DFT results

At the WC level, CuAl3 (P4/mmm) (remark: doubtful: it includes the strain energy of another functional's geometry) shows an energy relative to the C2/m structure of -48.79 meV/atom. According to TPSS, PbBi (P-6m2) (remark: doubtful: it includes the strain energy of another functional's geometry) has an energy relative to the C2/m structure of -113.3 meV/atom. At the PBEsol+D3(BJ) level, corundum-type gallium(III) oxide (remark: doubtful: it includes the strain energy of another functional's geometry) shows an energy relative to the C2/m structure of -6.65 meV/atom. At the r2SCAN+D4 level, selenium (Pm-3m) (remark: doubtful) shows an energy relative to the C2/m structure of 20.36 meV/atom. At the PET-OMAD-S (machine-learned potential) level, MgAg2 (Cmcm) shows an energy relative to the C2/m structure of -67.46 meV/atom. According to DFT-PBE, titanium dioxide (Pnma) has an energy relative to the C2/m structure of 12.43 meV/atom. According to DFT-PBE, ferroelectric lithium niobate (started as R3c) (remark: doubtful: it includes the strain energy of another functional's geometry) has an energy relative to the C2/m structure of -46.15 meV/atom. According to DFT-PBEsol, anatase-type zirconium dioxide has an energy relative to the C2/m structure of -43.16 meV/atom. According to LAK, ordered Zr0.5Ti0.5N (R-3m) (remark: doubtful: it includes the strain energy of another functional's geometry) has an energy relative to the C2/m structure of -4.30 meV/atom. According to PET-OMat-S+D3(BJ) (machine-learned potential), HT-clinoenstatite magnesium metasilicate has an energy relative to the C2/m structure of -202.0 meV/atom. At the DFT-PBE level, bismuth (Fm-3m) (remark: doubtful: it includes the strain energy of another functional's geometry) shows an energy relative to the C2/m structure of 131.9 meV/atom. According to DFT-r2SCAN, vanadium dioxide (Pnma) (remark: doubtful: it includes the strain energy of another functional's geometry) has an energy relative to the C2/m structure of 41.58 meV/atom. At the DFT-PBE level, rutile niobium dioxide (remark: doubtful: it includes the strain energy of another functional's geometry) shows an energy relative to the C2/m structure of 11.93 meV/atom. At the DFT-PBEsol level, NbTi3O8 (P2/m) shows an energy relative to the C2/m structure of -0.84 meV/atom. At the DFT-PBE level, InSn (R-3m) (remark: doubtful: it includes the strain energy of another functional's geometry) shows an energy relative to the C2/m structure of 1.53 meV/atom. According to MACE-MPA-0 (machine-learned potential), LiCuO2 (Cmcm) has an energy relative to the C2/m structure of 48.60 meV/atom. According to RPBE+D3, AuIn3 (I4/mmm) (remark: doubtful: it includes the strain energy of another functional's geometry) has an energy relative to the C2/m structure of 47.95 meV/atom. At the DFT-r2SCAN level, CuIn3 (P63/mmc) (remark: doubtful: it includes the strain energy of another functional's geometry) shows an energy relative to the C2/m structure of 83.82 meV/atom. At the DFT-PBEsol level, wurtzite silicon carbide (started as wurtzite) shows an energy relative to the C2/m structure of -671.2 meV/atom. At the PET-OMAD-S (machine-learned potential) level, TaAl (Pm-3m) shows an energy relative to the C2/m structure of 214.8 meV/atom. According to PET-MAD-S 1.6 (machine-learned potential), theta-Al2Cu has an energy relative to the C2/m structure of -85.81 meV/atom. According to DFT-PBEsol, ordered Hf0.5Zr0.5O2 (Cmmm) (remark: doubtful: it includes the strain energy of another functional's geometry) has an energy relative to the C2/m structure of 6.38 meV/atom. At the vdW-DF-C09 level, NiFe (R-3m) (remark: doubtful: it includes the strain energy of another functional's geometry) shows an energy relative to the C2/m structure of 31.39 meV/atom. At the r2SCAN+rVV10 level, Bi2Pd (I4/mmm) (remark: doubtful: it includes the strain energy of another functional's geometry) shows an energy relative to the C2/m structure of 43.07 meV/atom. According to DFT-PBE, bismuth ferrite (R3c) (remark: not the ground state; doubtful: it includes the strain energy of another functional's geometry) has an energy relative to the C2/m structure of -9.54 meV/atom. According to DFT-r2SCAN, Ta2S5 (Pbam) has an energy relative to the C2/m structure of -3.72 meV/atom.